Simulation summary

Crystal, System, Theory, Energy of mixing from TiSnS2Se2 and ZrSnS2Se2 as such sheets [meV/atom]
ordered Zr0.5Ti0.5SnS2Se2, freestanding sheet, r²SCAN, 2.963